Simulation summary

r2SCAN gives Pt substituting for Au in PdAu [R-3m] (under +1% of biaxial strain in the (0001) plane ({111} on the underlying cubic axes), 25% Pt) (remark: doubtful) a density of states within about 0.4 eV of the Fermi level of 0.876 states/eV per atom.
r²SCAN+SOC predicts that SrCa5 [C2/m] has a density of states within about 0.4 eV of the Fermi level of 1.088 states/eV per atom.
PBE gives Bi substituting for Pb (site 2 of 2) in Pb2Ge5Si5 [P3m1] (1 in 6) a density of states within about 0.4 eV of the Fermi level of 0.159 states/eV per atom.
r2SCAN gives a neutral Ta antisite on the vanadium site in trigonal TaVC [P3m1] (27-atom supercell) a density of states within about 0.4 eV of the Fermi level of 0.390 states/eV per atom.
PBEsol predicts that tetragonal Hf$_{2}$CN [P4/mmm] has a density of states within about 0.4 eV of the Fermi level of 0.220 states/eV per atom, a highest zone-centre vibration of the computed cell of 581.9 cm⁻¹ and an energy of mixing from HfC and HfN in the Fm-3m structure of -62.52 meV/atom.
LDA gives substitutional Cu on the Ni site in orthorhombic CoNiGeSi [Pmm2] (doped with 25% copper) (remark: doubtful: the average over energy may be far from the value at the Fermi level itself, and can even change the other way) a density of states within about 0.4 eV of the Fermi level of 0.493 states/eV per atom.
r²SCAN+rVV10 predicts that substitutional Co on the Ni site (next to 3 Au, 1 Cu, 6 Ni and 4 Sn) in rhombohedral Ni$_{4}$AuCuSn$_{2}$ [R$\bar{3}$m] (doped with 25% cobalt) has a density of states within about 0.4 eV of the Fermi level of 0.692 states/eV per atom.
LDA predicts that a neutral Te monovacancy (site 4 of 4) in monoclinic ZrMoTe$_{4}$ [P2$_{1}$/m] (24-atom supercell) has a density of states within about 0.4 eV of the Fermi level of 0.483 states/eV per atom.
revPBE predicts that substitutional Te on the I site in a sheet of YCI (1 out of 8) has a density of states within about 0.4 eV of the Fermi level of 0.260 states/eV per atom.
LAK gives a neutral Al monovacancy in CsCl-type IrAl (32-atom supercell) (remark: doubtful) a density of states within about 0.4 eV of the Fermi level of 0.114 states/eV per atom.
r²SCAN+rVV10 predicts that NiAg3Cu4 [Cm] has a density of states within about 0.4 eV of the Fermi level of 0.415 states/eV per atom.
vdW-DF-cx predicts that substitutional Bi on the Sb site (5-fold site) in tetragonal SrCu$_{2}$Sb$_{2}$ [P4/nmm] (doped with 12.5% bismuth) (remark: doubtful) has a density of states within about 0.4 eV of the Fermi level of 0.249 states/eV per atom.
optB88-vdW predicts that a sheet of TaWMoS$_{6}$ has a density of states within about 0.4 eV of the Fermi level of 0.301 states/eV per atom.
PBE gives substitutional O on the N site (next to 6 Ti) in rhombohedral ordered Zr$_{0.4}$Ti$_{0.6}$N [R$\bar{3}$m] (doped with 6.67% oxygen) a density of states within about 0.4 eV of the Fermi level of 0.402 states/eV per atom.
r2SCAN gives the neutral P self-interstitial in rhombohedral GaBPAs [R3m] (28-atom supercell) a density of states within about 0.4 eV of the Fermi level of 0.145 states/eV per atom.
PBEsol predicts that tetragonal ordered WGe$_{0.4}$Si$_{1.6}$ [I4mm] has a density of states within about 0.4 eV of the Fermi level of 0.158 states/eV per atom.
PBE predicts that substitutional Cd on the Na site in cubic Laves phase NaAu$_{2}$ (1 out of 8) has a density of states within about 0.4 eV of the Fermi level of 0.259 states/eV per atom.
LDA gives a neutral Ni antisite on the Si site in cubic Co$_{3}$NiSi$_{8}$ [Pm$\bar{3}$m] (24-atom supercell) a density of states within about 0.4 eV of the Fermi level of 0.397 states/eV per atom.
PBEsol gives substitutional W on the Ta site in trigonal Ta$_{3}$VZr$_{4}$C$_{4}$N$_{4}$ [P3m1] (1 out of 6) a density of states within about 0.4 eV of the Fermi level of 0.608 states/eV per atom.
PBEsol+D3 gives substitutional O on the C site in orthorhombic Si$_{2}$CGe [Pmm2] (1 out of 8) a density of states within about 0.4 eV of the Fermi level of 0.099 states/eV per atom.
LDA predicts that monoclinic Li$_{4}$Mg$_{2}$Ag$_{8}$ZnCd [P2/m] has a density of states within about 0.4 eV of the Fermi level of 0.307 states/eV per atom.
r2SCAN gives the point defect Ca_Sr in Sr₂TiReO₆ [Fm-3m] (sublattice concentration 1/8) a density of states within about 0.4 eV of the Fermi level of 0.213 states/eV per atom, a spin polarisation near the Fermi level of 24.64 %, a net spin moment of the cell of 9.309 μB and a largest spin moment on one atom of 1.799 μB.
r²SCAN+D3(BJ) gives substitutional Bi on the Te site (site 2 of 4) in 1T'-MoTe$_{2}$ (doped with 12.5% bismuth) a density of states within about 0.4 eV of the Fermi level of 0.378 states/eV per atom.
r²SCAN+SOC gives a neutral Hf antisite on the Ge site in monoclinic HfTiGeSi$_{3}$ [C2] (36-atom supercell) a density of states within about 0.4 eV of the Fermi level of 0.361 states/eV per atom.